First-principles data

With a constant relaxation time in r²SCAN with spin-orbit coupling, we obtain for InSb3Te6 (#166) (temperature: 300) an intrinsic (undoped) thermoelectric power at 300 K of 39 uV/K.

With a constant relaxation time in r²SCAN with spin-orbit coupling, we obtain for FeSi-type RuSi (temperature: 300) an intrinsic (undoped) thermoelectric power at 300 K of -112 uV/K.

Calculations on SnCdAg2TeSe3 (#8) (temperature: 300) with a constant relaxation time in r²SCAN with spin-orbit coupling yield an intrinsic (undoped) thermoelectric power at 300 K of -93 uV/K.